Calculated properties

1. InPt2Y2 (space group P4/mbm, #127), neutral missing yttrium atom: r2SCAN vacancy-induced Δμ_tot 0.00 μB
2. chalcopyrite AlCuSe2: DD-RSH-CAM calculated DD-RSH-CAM band gap 3.08 eV; vs experiment: band gap = 2.67 eV (chalcopyrite, 298 K)